First-principles data

PBEsol predicts that the (001) surface of YSc4N5 [I4/m] (4.6 Å film) has a specific surface energy of 1.18 J m⁻². PBEsol predicts that ordered MgSi0.25Ge0.75N2 [P1] has a theoretical density of 4.115 g/cm^3, an average nearest-neighbour interatomic distance of 1.877 angstrom, a lattice parameter along the a axis of 5.126 angstrom, a cell length b of 5.442 angstrom, a unit-cell edge length c of 6.585 angstrom and a mean Ge–neighbor distance (4 nearest neighbors) of 1.864 angstrom. PBEsol gives the (010) surface of La2FeO2S2 [C2/m] (5.8 Å film) an electron affinity (EA) of 2.10 eV. PW91 predicts that WC-type NbN (remark: doubtful: it includes the strain energy of another functional's geometry) has a formation energy from the elements of -1.38 eV atom⁻¹. Experimentally, NbN (hexagonal) has a formation enthalpy of -56.8 kcal/mol.